Calculated properties

At the r²SCAN+rVV10 level, a surface Co atom (bonded to 9 Co, and to Cl and Mo of the adsorbate; 0.1 Å above the adsorbate-free surface's top heavy atom; one of 4 alike) beside intact adsorbed MoCl5 on pristine Co(0001) (coverage 1.19 per nm²) (remark: at best metastable, as a reacted form is lower) shows a smallest bond length d(Co–Co) of 2.41 Å, a longest Co–Co bond length of 2.51 Å, a surface–adsorbate Co–Cl bond length of 2.36 Å and a surface–adsorbate Co–Mo bond length of 2.94 Å.